Simulation summary

| crystal | symmetry | case | functional | remark | electron effective mass m* [m₀] |
|---|---|---|---|---|---|
| CdSe6Sn5 | C2/m, #12 | - | LAK | - | 0.21 |
| F6Ni2Sr | P-31m, #162 | - | WC | doubtful | 4.97 |
| AlLa3S6 | R3, #146 | - | OFR2 | - | 1.05 |
| BeAg2SnS4 | I-4 | - | r²SCAN | - | 0.21 |
| BaBrHSe | Cmc2_1, #36 | - | r²SCAN | doubtful | 0.77 |
| As3K4PSi2 | Cm, #8 | - | r²SCAN | - | 0.80 |
| S4Se2Sn3 | R3, #146 | atomically thin sheet, 3-layer stack | MS-PBEl | - | 0.37 |
| silicon carbide | R3m, #160 | atomically thin sheet, 2-layer stack | HSE | - | 0.47 |
| Al5As4Ga3P4 | Cm, #8 | - | GGA-PBEsol | - | 0.22 |
| AgS4ScZr | Imma, #74 | - | r²SCAN | - | 0.36 |
| CuCd2InS4 | I-42m | - | GGA-PBEsol | doubtful: the gap is so narrow that the bands may be inverted | 0.05 |
| AcBiLi2RbSb | C2/m, #12 | - | r²SCAN | doubtful | 0.61 |
| Ca2ScTaO6 | Fm-3m | - | HLE16 | - | 0.69 |
| Pb4SSe3 | C2/m, #12 | - | r²SCAN-L | doubtful | 0.16 |
| BrIMg2Se | C2/m, #12 | - | PBEsol+D3(BJ) | doubtful | 0.38 |
| PdTl2Br4Cl2 | I4/mmm | - | r²SCAN | - | 0.47 |
| Cs2Al2P2S | C2/m | - | GGA-PBEsol | - | 0.40 |
| CaCu4O4Sr | I-4m2, #119 | - | GGA-PBEsol | - | 0.28 |
| Al3As3Ga3PSb2 | Cm, #8 | - | GGA-PBEsol | doubtful | 0.23 |
| AgIn2NaS6Zn2 | Pm, #6 | - | MVS | - | 0.24 |
| PRbZn | P-6m2, #187 | - | HSE | - | 0.19 |
| SiTe3Y | P-31m, #162 | atomically thin sheet, 1-layer-thick film | LDA+SOC | - | 0.41 |
| Hf5S2Se10Zr | P1, #1 | - | rev-vdW-DF2 | doubtful | 0.45 |
| AsBr6Fr2Na | Fm-3m, #225 | - | GAM | - | 0.42 |
| Bi2MgSr2 | Cmc2_1, #36 | - | GGA-PBEsol | - | 0.05 |
| RaSrCdSb2 | Cmc21 | - | LAK | - | 0.29 |
| CrCs2H6Mg | P-3m1, #164 | - | SCAN+rVV10 | - | 1.62 |
| BrCl3H4Yb4 | I4mm, #107 | - | GGA-PBEsol | doubtful: it relaxed to a cell whose proportions differ from the given one's by over 8% | 0.62 |
| Cd2Cs2OSe2 | C2/m, #12 | - | EV93 | - | 0.28 |
| Mo3S6Se4W2 | Cm, #8 | atomically thin sheet, 1-layer-thick film | HSE06+D3(BJ) | - | 0.39 |
| Cu3NaS2Se2Zr | Cmm2, #35 | - | LMBJ | - | 1.34 |
| boron monoselenide | Fmm2, #42 | atomically thin sheet, 1-layer-thick film | r²SCAN+D3(BJ) | doubtful | 0.30 |